DFT results

* Rh<sub>5</sub>Y<sub>4</sub>Ca(1 1 0) slab (P4/mmm), 7.2 Å film: HSE12s calculated band-gap energy 0.00 eV
* Co<sub>5</sub>Ta<sub>4</sub>, (100) slab, about 12 Å thick ({110} on the underlying cubic axes), with Ru for the outermost Co: HSE06 calculated band-gap energy 0.00 eV
* CoRhHfSc(1 1 0) slab (F-43m), 8.9 Å film: HSE06 calculated band-gap energy 0.00 eV
* ordered HfTa<sub>0.75</sub>Nb<sub>0.25</sub>N (I4mm): r2SCAN+SOC calculated band-gap energy 0.00 eV
* OsOBr<sub>2</sub> (Immm): rev-vdW-DF2 calculated band-gap energy 0.00 eV
* V<sub>3</sub>P(1 0 0) slab (I-4), 11.6 Å film: HSE12s calculated band-gap energy 0.00 eV
* Ga<sub>5</sub>MnSc<sub>6</sub>(0 0 1) slab (Immm), 6.9 Å film: HSE06 calculated band-gap energy 0.00 eV
* wolframite-type ScTaO4 (P2/c): evGW@r2SCAN calculated band-gap energy 6.80 eV
* HfCs<sub>2</sub>Cl<sub>4</sub>Br<sub>2</sub>(0 0 1) slab (C2/m), 12.2 Å film: HSE06 calculated band-gap energy 5.08 eV
* SnIn<sub>2</sub>Au<sub>4</sub>Sb (I4/mmm): HSE06 calculated band-gap energy 0.00 eV
* Zn2HgS3 (Cmc21): HSE06 calculated band-gap energy 2.17 eV
* HfMnIr2 (Fm-3m), (110) surface, 6.7 Å film: HSE06 calculated band-gap energy 0.00 eV
* SnCrO<sub>4</sub> (I-4m2): PBEsol+DMFT calculated band-gap energy 0.00 eV
* V<sub>3</sub>NbTe<sub>8</sub> (R-3m), nanosheet, 1 layer: HSE06+D3(BJ) calculated band-gap energy 0.00 eV
* SbSeCl (R-3m), nanosheet, 3 layers: TASK calculated band-gap energy 1.77 eV
* Bi<sub>3</sub>In<sub>2</sub>Ca<sub>2</sub> (C2/m): r2SCAN+D3(BJ)+SOC calculated band-gap energy 0.00 eV
* Au<sub>3</sub>Sb<sub>2</sub>(11-20) slab (R-3m), 4.0 Å film: HSE06 calculated band-gap energy 0.00 eV
* Ca2Pd2Cu (Immm): HISS calculated band-gap energy 0.00 eV
* ordered Rb<sub>1.5</sub>K<sub>0.5</sub>ZnPb (Pm): B1WC calculated band-gap energy 0.59 eV
* Zn<sub>2</sub>CdS<sub>3</sub> (Cm): HSE06 calculated band-gap energy 2.73 eV
* Sc3GeS2 (Immm): HSE06 calculated band-gap energy 0.00 eV
* Pd<sub>2</sub>Ta(1 0 0) slab (Immm), 5.7 Å film: mBEEF calculated band-gap energy 0.00 eV
* Au3Sn2Sb2 (C2/m), (110) surface, 4.0 Å film: vdW-DF3-opt1 calculated band-gap energy 0.00 eV
* Al<sub>2</sub>Ti (P2/m): HSE06 calculated band-gap energy 0.00 eV